r2SCAN + SOC gives electrons in the conduction band of NbVO$_{5}$ (P4/nmm, #129) a thermopower S with 1e+18 carriers/cm³ at 300 K of -588 uV/K, a thermopower S with 1e+19 carriers/cm³ at 300 K of -391 uV/K, a thermopower S with 1e+20 carriers/cm³ at 300 K of -202 uV/K and a thermopower S with 1e+21 carriers/cm³ at 300 K of -49 uV/K. DFT-r2SCAN predicts that alpha-copper diarsenate has a frequency-pressure slope of the highest phonon mode of 2.9 cm-1/GPa, a γ$_{i}$ of the highest-frequency mode of 0.19 and an elastic bulk modulus of 60 GPa.